low-density non-crystalline InGaZnO₄ (mass density 5.53 g/cm³), O atom (bonded to 2 Ga and 2 Zn; 2.82 Å from the defect) at interstitial H (charge -1; as a hydroxyl; nearest metals Ga at 2.4 Å, Ga at 2.5 Å, Zn at 2.5 Å, Zn at 2.7 Å and In at 2.9 Å); DFT-r2SCAN (remark: not checked against measurements; a learned potential made the glass; metals trap two of the electrons, and in HSE06 such forms are almost never as stable as charge +1; includes a lasting rearrangement of the glass; without the cell's charged background, about 0.2 eV higher per unit of positive charge; with the core hole its sign may differ); initial-state oxygen 1s core-electron binding energy minus its mean value in the film without defects -0.13 eV; initial-state O 1s core-level shift (CLS) from the same atom's binding energy in the pristine structure 0.03 eV